Within RPBE, the Ba₃CrN₃ (101̄1) surface (P6₃/m) is found to have an adsorption energy of whole N2 in RPBE of -0.14 eV.
KAg2SbO4 (P4122) was studied in r2SCAN, where its density equals 6.17 g/cm³, its energy above competing phases equals 46 meV/atom and its cohesive energy equals 3.69 eV/atom.
Within r²SCAN+rVV10, BTe (P6₃/mmc) is found to have a volume of 21 Å³/atom.
Within r2SCAN, the (210) surface of Ca3Pt2 (P4/mbm) is found to have a surface energy of 0.8 J/m2.